1. orthorhombic Pd2RhTe3 in #62, (103) face: r²SCAN surface energy 0.48 J/m²